First-principles data

CaLa4Te5 (space group I4/mmm, #139), neutral La-on-Te antisite (next to 4 Ca and 2 La), 50-atom cell, from the pure elements; LDA (remark: doubtful: it includes the strain energy of another functional's geometry); formation energy 5.8 eV
CdSnSe2 (space group P-1), neutral Sn vacancy (site 1 of 2), 24-atom cell, from the pure elements; LDA (remark: doubtful: it includes the strain energy of another functional's geometry); formation energy 1.6 eV
Zr3MoRu2Si3 (space group Cm), neutral Zr vacancy (site 1 of 2), 27-atom cell, from the pure elements; PBEsol; formation energy 5.0 eV
Pd2Rh5Ru (space group I4/mmm, #139), neutral Rh-on-Pd antisite, 32-atom cell, from the pure elements; HSE06 (remark: doubtful: it includes the strain energy of another functional's geometry); formation energy -0.1 eV
Nb2S7SeSn2 (space group P3m1, #156), neutral S-on-Sn antisite (site 2 of 2), 36-atom cell, from the pure elements; LDA (remark: doubtful: it includes the strain energy of another functional's geometry); formation energy 2.3 eV
AsMoP (space group C2/m, #12), neutral Mo-on-As antisite, 36-atom cell, from the pure elements; PBEsol; formation energy 2.4 eV
CaCo5Zn7 (space group C2, #5), neutral Zn monovacancy (next to 1 Ca, 6 Co and 7 Zn), 26-atom cell, from the pure elements; r²SCAN; formation energy 1.5 eV
HgCr2Se4 (space group Fd-3m), neutral Se-on-Hg antisite, 28-atom cell, from the pure elements; PET-OMat-S (machine-learned potential); formation energy 1.3 eV
As2GaIn5P4 (space group P3m1, #156), neutral O at an interstitial site, 36-atom cell, from the pure elements; HSE06 (remark: doubtful: it includes the strain energy of another functional's geometry); formation energy -1.2 eV
CsLiMnTe2 (space group I-4m2, #119), neutral Mn interstitial, 45-atom cell, from the pure elements; AM05 (remark: not the ground state; doubtful: it includes the strain energy of another functional's geometry); formation energy 2.5 eV
AuCu7 (space group Fm-3m), neutral Au-on-Cu antisite (next to 12 Cu), 32-atom cell, Cu-rich; r2SCAN+SOC; formation energy -0.4 eV
CaMgP2Se6, neutral Mg-on-P antisite in a sheet, 30-atom cell, from the pure elements; LDA (remark: doubtful: it includes the strain energy of another functional's geometry); formation energy 1.8 eV
TiW (space group Pmmn, #59), neutral Ti monovacancy (next to 8 Ti and 6 W), 32-atom cell, Ti-rich; PBEsol; formation energy 2.6 eV
Cu3Ti5 (space group P4/mmm, #123), neutral Ti monovacancy (site 3 of 3), 32-atom cell, Cu-rich; r²SCAN; formation energy 3.1 eV
zinc blende InSb, neutral Sb monovacancy, 32-atom cell, Sb-rich; r²SCAN; formation energy 3.0 eV
Al12Ru (space group Im-3, #204), neutral Ru-on-Al antisite, 26-atom cell, Al-rich; PET-OMAD-S (machine-learned potential); formation energy 0.5 eV